DFT results

MACE-MPA-0 (machine-learned potential) gives AlHf4P(100) surface (I422) (t_film = 16.3 Å) a γ_surf of 2.04 J/m^2.
r2SCAN+D3(BJ) predicts that RhAuO2(10-10) surface (P6_3/mmc) (t_film = 5.3 Å) has a γ_surf of 1.43 J/m^2.